{"formula": "Ta-Nb-W compound Ta₂Nb₃W₃", "sg": "No. 71", "xc": "r2SCAN", "ρλ product along the least favorable axis [×10⁻¹⁶ Ω m²]": 9.28}
{"formula": "Ni-Pd-Ag compound NiPd₆Ag₂", "sg": "No. 69", "xc": "r2SCAN", "Ni magnetic moment [μB]": 1.25}